1. SnHfO4 (Cmmm, no. 65): GW (G0W0 from PBEsol) theoretical VBM–CBM gap 3.73 eV
2. zinc-blende SnGe, strained +0.75% in shear between [110] and [001]: optB88-vdW theoretical VBM–CBM gap 0.00 eV
3. LaCaAlTiO6 (F-43m): PBEsol theoretical VBM–CBM gap 2.87 eV
4. hafnium germanate (HfGeO4) (P-4m2, no. 115), under 4 GPa pressure: PBE0@PBE theoretical VBM–CBM gap 3.20 eV
5. Rb5Cd2As3 (I4/mmm), on the lattice of Cs5Cd2As3: HSE06 theoretical VBM–CBM gap 0.00 eV
6. Ge2BiSb3Te8, 2D sheet: PBE theoretical VBM–CBM gap 0.29 eV
7. CrPtO2 (C2/m, no. 12): PBE theoretical VBM–CBM gap 0.00 eV
8. HgZnIn4O8 (F-43m, no. 216): HSE06@PBE theoretical VBM–CBM gap 1.90 eV
9. FePtNi (P3m1, no. 156), biaxial ε∥ = -2%, (0001) plane: PBEsol theoretical VBM–CBM gap 0.00 eV
10. Ni2GeSi (P21/m, no. 11), biaxial ε∥ = +0.8%, (100) plane: RPBE theoretical VBM–CBM gap 0.00 eV
11. zirconium disulphide (ZrS2) (P-3m1, no. 164), biaxial ε∥ = -1.5%, (0001) plane: B3LYP theoretical VBM–CBM gap 1.69 eV; vs measured: unstrained ZrS2 (C6, P-3m1): band gap 1.68 eV (indirect)
12. GeBi2Te4, 2D sheet, uniaxial ε = +1% along the shortest lattice translation: PBEsol theoretical VBM–CBM gap 0.23 eV